The initial uptake of trimethylgallium with no inhibitor on pair of bare Mo(110) and, as its reference, amorphous SiO2 with 4.1 OH/nm² (precursor gas at 10 Pa) was studied in transition-state theory on optB88-vdW//r2SCAN+rVV10 (no better than guessing on published processes) (remark: r2SCAN+rVV10 missed its lab check on sticking probabilities; first steps on ideal surfaces, not a film's selectivity; one patch of a glass that a learned potential made; the slab has a lower form; this approach missed its lab check on selectivity; uptake on Mo(110) may be too high), where its log10 of the uptake rate on Mo(110) over that on SiO2 (150 °C) equals 0.1, its log10 of the uptake rate on Mo(110) over that on SiO2 (250 °C) equals 0.7 and its log10 of the uptake rate on Mo(110) over that on SiO2 (350 °C) equals 1.3.